PBEsol on r2SCAN+rVV10 geometries run on a shorted capacitor of polar (Pca21) Hf0.5Zr0.5O2 (001) between Mo(110) electrodes, 8 cation planes thick, ordered alloy, bcc Mo strained to fit the film, single domain, polarization counted from cubic fluorite, with In in place of all the outermost cations and 1/2 O removed for each outermost cation at its top interface (remark: not checked against measurements; an interface reacted) finished: ΦBn(P↑) − ΦBn(P↓), averaged over both interfaces = -0.31 eV, Eup − E_down per unit area = -1.17 J/m²
TASK on r2SCAN+rVV10 geometries run on P4mm PbTiO3(001) slab between two RuO2-terminated SrRuO3(001) electrodes held at the same potential, PbO-terminated film of 17 cation planes between cubic perovskite SrRuO3 electrodes strained to fit it, abrupt single-domain, a full Ca layer substituting the film's top terminal cations (remark: not checked against measurements; sensitive to spin; a band edge is near the Fermi level in r2SCAN+rVV10, so carriers may spill into the film) finished: ΦBn(P↑) − ΦBn(P↓), averaged over both interfaces = -0.19 eV
r2SCAN+rVV10 run on short-circuited Mo(110)/wurtzite Al0.67Sc0.33N(0001)/Mo(110) capacitor, 8 cation planes thick, ordered alloy with zigzag chains of the rarer cation, bcc Mo strained to fit the film, abrupt single-domain model, with 1 N removed and 1 O added for each outermost cation at its top interface (remark: not checked against measurements) finished: ΦBn(P↑) − ΦBn(P↓), averaged over both interfaces = -0.34 eV, Eup − E_down per unit area = -0.76 J/m², V_top for equally stable P↑ and P↓ states (first order) = 0.35 V
RPBE on r2SCAN+rVV10 geometries run on a shorted capacitor of wurtzite Al0.67Sc0.33N (0001) between Ti-ended TiN(111) electrodes, 8 cation planes thick, ordered alloy with zigzag chains of the rarer cation, rock-salt TiN strained to fit the film, abrupt single-domain model, with 1 N removed and 1 O added for each outermost cation at its top interface (remark: not checked against measurements; the electrode is strained by up to 5.6%; a band edge is near the Fermi level in r2SCAN+rVV10, so carriers may spill into the film) finished: ΦBn(P↑) − ΦBn(P↓), averaged over both interfaces = -1.07 eV
TASK on r2SCAN+rVV10 geometries run on short-circuited Pt(111)/wurtzite Al0.67Sc0.33N(0001)/Pt(111) capacitor, 8 cation planes thick, ordered alloy with zigzag chains of the rarer cation, fcc Pt strained to fit the film, abrupt single-domain model, with Nb in place of the metal of the electrode's first plane at its top interface (remark: not checked against measurements; an electrode reconstructed) finished: ΦBn(P↑) − ΦBn(P↓), averaged over both interfaces = 0.24 eV
PBEsol on r2SCAN+rVV10 geometries run on a shorted capacitor of polar (Pca21) HfO2 (001) between W(110) electrodes, 8 cation planes thick, bcc W strained to fit the film, abrupt single-domain model, polarization counted from cubic fluorite, with 1/2 O added and 1/2 H added for each outermost cation at its top interface (remark: not checked against measurements) finished: ΦBn(P↑) − ΦBn(P↓), averaged over both interfaces = -0.22 eV, Eup − E_down per unit area = 0.05 J/m²
RPBE on r2SCAN+rVV10 geometries run on ferroelectric orthorhombic (Pca2_1) Hf0.5Zr0.5O2(111) sandwiched between short-circuited Ir(111) electrodes, 6 cation planes thick, ordered alloy, fcc Ir strained to fit the film, abrupt single-domain model, polarization counted from cubic fluorite, with 1/2 O removed and 1/2 N added for each outermost cation at its top interface (remark: not checked against measurements) finished: ΦBn(P↑) − ΦBn(P↓), averaged over both interfaces = -0.20 eV, Eup − E_down per unit area = 0.04 J/m²
PBEsol on r2SCAN+rVV10 geometries run on short-circuited W(110)/wurtzite Al0.67Sc0.33N(0001)/W(110) capacitor, 8 cation planes thick, ordered alloy with zigzag chains of the rarer cation, bcc W strained to fit the film, abrupt single-domain model, with 2/3 N added for each outermost cation at its top interface (remark: not checked against measurements; an electrode reconstructed) finished: ΦBn(P↑) − ΦBn(P↓), averaged over both interfaces = -0.17 eV, Eup − E_down per unit area = -1.65 J/m²
r2SCAN+rVV10 run on wurtzite AlN(0001) capacitor with Ru(0001) electrodes under short-circuit boundary conditions, 8 cation planes thick, hcp Ru strained to fit the film, abrupt single-domain model, with 2/3 N added for each outermost cation at its top interface (remark: not checked against measurements) finished: ΦBn(P↑) − ΦBn(P↓), averaged over both interfaces = 0.58 eV, Eup − E_down per unit area = -1.78 J/m², V_top for equally stable P↑ and P↓ states (first order) = 0.64 V
RPBE on r2SCAN+rVV10 geometries run on ferroelectric Pca2_1 Hf0.5Zr0.5O2(001) film sandwiched between Ti-terminated TiN(111) electrodes under short-circuit conditions, 8 cation planes thick, ordered alloy, rock-salt TiN strained to fit the film, abrupt single-domain model, polarization counted from cubic fluorite, with Ta in place of the metal of the electrode's first plane at its top interface (remark: not checked against measurements) finished: ΦBn(P↑) − ΦBn(P↓), averaged over both interfaces = 0.40 eV, Eup − E_down per unit area = -0.34 J/m²
r2SCAN+rVV10 run on a shorted capacitor of polar (Pca21) Hf0.5Zr0.5O2 (001) between Si-ended CoSi2(001) electrodes, 8 cation planes thick, ordered alloy, fluorite-type CoSi2 strained to fit the film, abrupt single-domain model, polarization counted from cubic fluorite, with 1/2 N added for each outermost cation at its top interface (remark: not checked against measurements; the electrode is strained by up to 5.1%) finished: ΦBn(P↑) − ΦBn(P↓), averaged over both interfaces = -0.14 eV, Eup − E_down per unit area = 0.53 J/m², V_top for equally stable P↑ and P↓ states (first order) = -0.48 V